First-principles data

Q: What does WC give for Cl2CuK (#166) (+2% biaxial strain in (0001), no Poisson relaxation)?
A: The calculated bandgap is 3.3 eV.

As measured, BaO (cubic, Fm-3m) has a band gap of 3.8 eV (300 K).
Task: estimate the DD-RSH-CAM result for BaO (#216).
Answer: calculated bandgap 5.0 eV

Task: estimate the r2SCANh result for Cd2NaSScSe3 (#8).
Answer: calculated bandgap 2.7 eV

Task: estimate the rev-vdW-DF2 result for BPtRh2Y (#123) (lattice fixed to that of LaRh2PtB).
Answer: calculated bandgap 0.0 eV

Task: estimate the PBEsol result for NO3Sr2Ta (#63) (-1.2% (010) biaxial strain).
Answer: calculated bandgap 0.9 eV

Q: What does PBEsol give for InPt4Y (#216)?
A: The calculated bandgap is 0.0 eV.

Task: estimate the r2SCAN+SOC result for Li3NbO4 (#139).
Answer: calculated bandgap 1.7 eV

Task: estimate the HISS result for LaPt3 (Pm-3m) (on the lattice of LaSn3).
Answer: calculated bandgap 0.0 eV

Q: What does LDA give for AlIn3S4Se2 (#8)?
A: The calculated bandgap is 1.6 eV.

Q: What does DD-r2SCANH give for AsI6Li2Tl (#148) (+2% uniaxial deformation along [0001])?
A: The calculated bandgap is 3.1 eV.

Task: estimate the r2SCAN result for B19 IrW (-0.75% (010) biaxial strain).
Answer: calculated bandgap 0.0 eV

Task: estimate the HSE12s result for As2GaIn3PSb (#8).
Answer: calculated bandgap 0.5 eV